K in Ag at 750 K by r2SCAN => GB segregation free energy -0.771 eV, GB segregation energy at the energetically preferred site -0.980 eV, solute relaxation volume 15.1 Å³
I dissolved in Cu at 500 K by r2SCAN => GB segregation free energy -1.30 eV, GB segregation energy at the energetically preferred site -1.49 eV, solute relaxation volume 16.4 Å³
Br dissolved in Cu at 600 K by r2SCAN => GB segregation free energy -1.12 eV, GB segregation energy at the energetically preferred site -1.35 eV, solute relaxation volume 11.8 Å³
Be dissolved in Cu at 600 K by r2SCAN => GB segregation free energy -0.409 eV, GB segregation energy at the energetically preferred site -0.595 eV, solute relaxation volume -2.80 Å³
Cr dissolved in Ni at 600 K by r2SCAN => GB segregation free energy -0.170 eV, GB segregation energy at the energetically preferred site -0.209 eV, solute relaxation volume 2.39 Å³
Ba dissolved in Ag at 900 K by r2SCAN => GB segregation free energy -1.27 eV, GB segregation energy at the energetically preferred site -1.60 eV, solute relaxation volume 26.1 Å³